First-principles data

crystal & space group & case & theory & remark & result \\
\hline
lead zirconium titanium oxide Pb$_{2}$ZrTiO$_{6}$ & P4mm & - & r2SCAN & - & theoretical band gap 2.15 eV \\
lead tin sulfide PbSnS$_{2}$ & Cm & -4.5% (010) biaxial strain & PET-MAD-S 1.6 (machine-learned potential) & - & volume 24.5 Å³/atom \\
scandium lead tantalum oxide ScPb$_{2}$TaO$_{6}$ & C2/m & - & r2SCAN & - & mean distance from the Sc site to its 6 nearest neighbours 2.115 Å \\
TaRuCoAl intermetallic & P4mm & - & LDA & - & volume 13.3 Å³/atom \\
PdNiZn$_{2}$ intermetallic & Pmmm & [100]–[001] shear strain: +2.4% & PBE & - & mean distance to the nearest neighbour 2.557 Å; shortest distance from Pd to its first shell of neighbours 2.632 Å; longest distance from Pd to its first shell of neighbours 2.829 Å \\
titanium iron boride Ti$_{4}$Fe$_{2}$B & Fd$\bar{3}$m & - & PBE & - & volume 13.8 Å³/atom \\
Hf3Mo2Ga3 & P63/mcm & - & LDA & - & volume 16.7 Å³/atom \\
Ge$_{2}$O$_{6}$Ti & C222 & - & HSEsol & - & theoretical smallest direct gap 5.568 eV \\
HfZrS2Se2 & - & sheet, +2% biaxial strain in its plane & HSE06@PBE & doubtful & electron affinity 4.67 eV \\
O$_{4}$SiSn & C222$_{1}$ & - & MACE-MPA-0 (machine-learned potential) & - & shear modulus (Hill average) 19.84 GPa; Young's modulus (Hill average) 44.29 GPa; highest zone-centre vibration of the computed cell 990.0 cm⁻¹ \\
chromium tin oxide Cr$_{3}$Sn$_{2}$O$_{9}$ & Cc & - & PBE+U & - & volume 14.6 Å³/atom \\
S$_{2}$Se$_{2}$SnZr & P2/m & - & PBE+D3(BJ) & - & density of states within about 0.2 eV of the Fermi level 0.197 states/eV per atom \\